Simulation summary

monoclinic Ag2Al2Te3Se in C2
functional: HSEsol
theoretical smallest direct gap: 2.01 eV
theoretical electronic band gap E_g with SOC included: 1.85 eV
D_calc: 5.37 g cm⁻³
energy above the convex hull of competing phases: 11 meV per atom